Crystal  Symmetry  Theory  Result
La2Co2PbGe3Si2  Ima2  DFT-HSE06  density of states within about 0.4 eV of the Fermi level 0.279 states/eV per atom
Cr5Ru3  #65  DFT-PBEsol  density 9.534 g/cm³; mean distance to the nearest neighbour 2.463 Å; lattice constant a 6.210 Å; lattice constant b 7.907 Å; lattice constant c 3.995 Å; mean distance from the Ru site to its 14 nearest neighbours 2.690 Å